Crystal	Symmetry	Method	Remark	top zone-centre optical mode [cm⁻¹]
In4N3P	P3m1	GGA-PBEsol	without LO-TO splitting	538
Hf3NbCN3	P4/mmm	GGA-PBEsol	without LO-TO splitting	672